r2SCAN meta-GGA run on AlCu3Ni2Pt8Zn2 [P4/mmm] finished: ΔEf = -0.42 eV/atom